RbAg2YCl6 (space group R-3) by GW (G0W0 from HSE06) → calculated min. direct gap 5.974 eV